Computed values

amorphous InGaZnO4 of low density (5.53 g/cm³), 96 O atoms, defect-free, quenched sample 2 by r²SCAN with semicore states (remark: such values missed their lab check; a learned potential made the glass) -> avg. ¹⁷O QCC magnitude (C_Q, all sites) 3.72 MHz, magnitude of the ¹⁷O quadrupole coupling constant C_Q averaged over the 49 atoms with 3 metal nearest neighbors 4.63 MHz, magnitude of the ¹⁷O quadrupole coupling constant C_Q averaged over the 47 atoms with 4 metal nearest neighbors 2.77 MHz